Calculated properties

## H_i in amorphous InGaZnO$_4$ with a low mass density of 4.75 g/cm³, 168-atom sample no. 6
r2SCAN results
remark: a learned potential made the glass; not checked against measurements
mean energy over all O sites, relative to the most stable form found (charge +1): 0.95 eV
standard deviation of the energy over all O sites (charge +1): 0.42 eV